Computed values

| compound | system | functional | remark | result |
|---|---|---|---|---|
| gas-phase reaction Sn(acac)2 + H2O → Sn(OH)(acac) + Hacac | acac: acetylacetonato | r2SCAN-D4//PBE0-D3(BJ) | not checked against measurements; the barrier from the reactants' complex may be much higher | ΔH‡ (298 K), one step, relative to separated reactants 58.3 kJ mol⁻¹ |
| gas-phase reaction In(NEtMe)3 + H2S → In(NEtMe)2(SH) + HNEtMe | - | PBE0-D3(BJ)//ωB97M-V | not checked against measurements; the reactants first form a complex; the barrier from the reactants' complex may be much higher | ΔH‡ (298 K), one step, relative to separated reactants -43.4 kJ mol⁻¹ |
| the gas-phase reaction In(nPr)Cl2 → InHCl2 + propene | - | r2SCAN-D4//PBE0-D3(BJ) | not checked against measurements | single-step barrier height in enthalpy at 298 K 177.9 kJ mol⁻¹ |
| gas-phase reaction Si(CH3)3(OC(CH3)(CHC(CH3)(O))) → Si(CH2)(CH3)(OC(CH3)(CHC(CH3)(O))) + CH4 | - | rev-vdW-DF2//PBE0-D3(BJ) | the same calculation in ωB97M-V missed its lab check on main-group barriers | activation enthalpy of an individual reaction step at 298 K 274.3 kJ mol⁻¹ |
| gas-phase reaction As(OEt)3 → As(OH)(OEt)2 + C2H4 | - | ωB97M(2)//PBE0-D3(BJ) | not checked against measurements | single-step barrier height in enthalpy at 298 K 248.0 kJ mol⁻¹ |
| gas-phase ligand exchange MoH2Cp2 + Al(C2H5)3 → MoH(C2H5)Cp2 + AlH(C2H5)2 | - | PW6B95-D3(BJ)//ωB97X-D3(BJ) | not checked against measurements | enthalpy barrier at 298 K with respect to the free reactants on the singlet potential energy surface 117.4 kJ mol⁻¹ |
| the gas-phase reaction AlH2(CH3O) → AlH3 + HCHO | - | rev-vdW-DF2//PBE0-D3(BJ) | the same calculation in ωB97M-V missed its lab check on main-group barriers; the saddle lies below the separated products | activation enthalpy of an individual reaction step at 298 K 170.1 kJ mol⁻¹ |
| the gas-phase ligand exchange NbBr5 + SiH3N(CH3)2 → Nb(N(CH3)2)Br4 + SiH3Br | - | ωB97M-V//ωB97X-D3(BJ) | not checked against measurements | enthalpy barrier at 298 K with respect to the free reactants on the singlet potential energy surface 21.3 kJ mol⁻¹ |